r²SCAN+U predicts that Mo₃Sc₂O₁₂ in No. 60 has a volume of 18.2 Å³/atom.